## hydroxylated wurtzite ZnO(0001), with 5.6 bridging OH per nm², surface Zn atom (bonded to 3 O; 1.6 Å below the adsorbate-free surface's top heavy atom; one of 2 alike) beside intact adsorbed aniline, coverage 0.92 per nm²
HSE06 ΔSCF on r2SCAN+rVV10 geometries results
remark: the slab has an unscreened polarization field; the slab's own field lowers the top's lines by roughly 0.2 eV against the substrate's; a bond of the surface opens
ΔEB(Zn 2p3/2) relative to the substrate line: 0.80 eV